{"formula": "YGa₃", "sg": "Pm3̄m, cubic", "xc": "r²SCAN", "total magnetic moment per atom [μB per atom]": 0.00}